Ti2N (dititanium nitride) (P4_2/mnm, No. 136), Br trapped at a vacancy of Ti, Br adjacent to 4 N and 5 Ti | DFT-r2SCAN | Br vibrational energy ħω (lowest of three modes, frozen host lattice): 19 meV | second-lowest of the three local vibrational mode energies of Br (host atoms fixed): 24 meV | ħω_max of the three Br modes (fixed host): 32 meV